Computed values

When interstitial B near the a-SiO2/a-InGaZnO4 interface (within amorphous SiO2, 0.6 Å off interface 2, attached to 3 O in charge state q = +3, to 3 O in charge state q = +1) is calculated with r2SCAN (remark: one site in one model; one charge is only metastable; includes a wider rearrangement of the stack; the defect moves or rebonds away from this site; not converged with the cell's size; an unsure charge correction; the same calculation in HSE06 missed its lab check), the ε(+3/+2) − E_VBM, a-InGaZnO4 is 3.68 eV and the ε(+3/+1) − E_VBM, a-InGaZnO4 is 2.31 eV.